{"compound": "Cd2HgCu2S5", "space_group": "R3m", "method": "r²SCAN+D3(BJ)+SOC", "density of states N(E) averaged over approximately E_F ± 0.2 eV [states/eV per atom]": 0.507}
{"compound": "V2Pt3Zn", "space_group": "P4/mmm", "system": "-1.5% uniaxial strain along [001]", "method": "HSE06 hybrid DFT", "density of states N(E) averaged over approximately E_F ± 0.2 eV [states/eV per atom]": 0.339, "E_strain [meV/atom]": 2.886, "uniaxial tensile stress (negative in compression) [GPa]": -4.775}
{"compound": "AlNb", "space_group": "Fd-3m", "method": "DFT (PBEsol)", "density of states N(E) averaged over approximately E_F ± 0.2 eV [states/eV per atom]": 0.830, "Drude plasma energy ħω_p averaged over directions [eV]": 5.063, "orientation-averaged ρλ product [10⁻¹⁶ Ω m²]": 10.22}
{"compound": "β-Nb2N", "space_group": "P-31m", "method": "r2SCAN meta-GGA", "density of states N(E) averaged over approximately E_F ± 0.2 eV [states/eV per atom]": 0.377}
{"compound": "Al4Sb3As", "space_group": "R-3m", "method": "DFT (PBEsol)", "density of states N(E) averaged over approximately E_F ± 0.2 eV [states/eV per atom]": 0.413}
{"compound": "Al6NbTi", "space_group": "P4/mmm", "method": "r²SCAN+rVV10", "density of states N(E) averaged over approximately E_F ± 0.2 eV [states/eV per atom]": 0.268}
{"compound": "AlRh2Ta", "space_group": "P4/mmm", "method": "DFT (PBEsol)", "density of states N(E) averaged over approximately E_F ± 0.2 eV [states/eV per atom]": 0.504, "average Fermi velocity [10⁵ m/s]": 5.901}
{"compound": "InAu2Mg4", "space_group": "R-3m", "method": "DFT (PBEsol)", "density of states N(E) averaged over approximately E_F ± 0.2 eV [states/eV per atom]": 0.345, "G_H [GPa]": 21.37, "aggregate Young's modulus Y (VRH) [GPa]": 57.60, "second-order elastic constant C11 [GPa]": 105.0, "second-order elastic constant C12 [GPa]": 61.98, "second-order elastic constant C13 [GPa]": 36.99}
{"compound": "AgNiY", "space_group": "Cmcm", "method": "DFT (PBEsol)", "density of states N(E) averaged over approximately E_F ± 0.2 eV [states/eV per atom]": 0.678, "G_H [GPa]": 32.75, "aggregate Young's modulus Y (VRH) [GPa]": 88.76, "Drude plasma energy ħω_p averaged over directions [eV]": 3.734, "orientation-averaged ρλ product [10⁻¹⁶ Ω m²]": 15.28, "Voigt-Reuss-Hill Poisson ratio ν_VRH": 0.355}
{"compound": "NiCo2YB", "space_group": "P4/mmm", "method": "HISS", "remark": "doubtful: a missing or small moment may come from starting with too little spin, or none", "density of states N(E) averaged over approximately E_F ± 0.2 eV [states/eV per atom]": 0.117, "G_H [GPa]": 86.09, "aggregate Young's modulus Y (VRH) [GPa]": 224.4, "second-order elastic constant C11 [GPa]": 360.8, "second-order elastic constant C12 [GPa]": 129.4, "second-order elastic constant C13 [GPa]": 88.16}
{"compound": "Al3GaN2As2", "space_group": "P3m1", "method": "LDA+SOC", "density of states N(E) averaged over approximately E_F ± 0.2 eV [states/eV per atom]": 0.078}
{"compound": "Al2Ag3La", "space_group": "P6/mmm", "method": "GAM", "density of states N(E) averaged over approximately E_F ± 0.2 eV [states/eV per atom]": 0.656}
{"compound": "Mn3Ge", "space_group": "I4/mmm", "system": "+1% biaxial strain in the (100) plane, other dimensions held", "method": "r2SCAN meta-GGA", "remark": "not the ground state", "density of states N(E) averaged over approximately E_F ± 0.2 eV [states/eV per atom]": 0.625, "average Fermi velocity [10⁵ m/s]": 3.606, "DOS spin polarization near E_F [%]": -10.28, "largest local magnetic moment (spin contribution) [μB]": 3.388, "E_strain [meV/atom]": 54.01, "mean biaxial stress (tension positive) [GPa]": -11.52, "expt.": "unstrained Mn3Ge (D0_22, I4/mmm): ordered moment 1.9 μB (for Mn, 298 K, composition Mn3.4Ge, site II)"}
{"compound": "CuHf", "space_group": "Pmma", "system": "on the lattice of HfPd", "method": "WC", "density of states N(E) averaged over approximately E_F ± 0.2 eV [states/eV per atom]": 1.248, "average Fermi velocity [10⁵ m/s]": 2.331}
{"compound": "Al4ZrHf", "space_group": "F-43m", "method": "r2SCAN meta-GGA", "density of states N(E) averaged over approximately E_F ± 0.2 eV [states/eV per atom]": 0.320, "Drude plasma energy ħω_p averaged over directions [eV]": 1.579, "orientation-averaged ρλ product [10⁻¹⁶ Ω m²]": 70.26}
{"compound": "CuRh", "space_group": "Amm2", "method": "optB86b-vdW", "density of states N(E) averaged over approximately E_F ± 0.2 eV [states/eV per atom]": 1.378}